| crystal | space group | system | method | remark | result |
|---|---|---|---|---|---|
| RbRhS2 | R-3m | - | GGA-PBEsol | without LO-TO splitting | highest optical phonon frequency at Γ 323 cm-1 |
| Co2 Nb1 Pt1 | Fm3̄m | - | TM | - | formation enthalpy -0.2 eV per atom |
| ordered Al₀.₇₅Ga₀.₂₅O | C2 | (001) biaxial strain, ε = -1% | PET-OMat-S (machine-learned potential) | - | volume per atom 13 Å^3/atom |
| Ca1 In1 | Pm3̄m | - | SevenNet-0 (machine-learned potential) | - | compression modulus 35 GPa |
| ZnTa2O6 | C2 | -1.2% biaxial strain in the (001) plane | r²SCAN | - | strain energy 3.116 meV per atom; average in-plane stress (tensile positive) -3.071 GPa |
| Cd1 Mg2 Mn1 Se1 Te3 | Pm | at the lattice parameters of Mg₂CdHgSeTe₃ | rSCAN | - | theoretical energy band gap 1.6 eV |
| lead oxalate | C2/c | - | B1WC | - | theoretical direct gap Eg,dir 4.215 eV |
| Pd8SbP2 | C2/m | -0.75% biaxial strain in the (100) plane | GGA-PBEsol | - | density of states N(E) averaged over approximately EF ± 0.4 eV 0.370 states/eV per atom; strain energy 1.412 meV per atom; average in-plane stress (tensile positive) -2.090 GPa |